PBEsol predicts that chalcopyrite CdSiAs2 in I-42d has an atomic volume of 23.7 Å^3/atom.